Calculated properties

crystal & symmetry & case & theory & formation energy (E_F = E_g/2) [eV] \\
\hline
Cs2Te2 & Pbam & N atom occupying a Te lattice site, in the growth that favours it most & r2SCAN+rVV10 with HSE06 band edges & 3.97 \\
Ca2GeSiN4 & I-4 & Al on Si's site, in equilibrium with the phases into which the crystal would decompose & r2SCAN with HSE06 band edges & 0.47 \\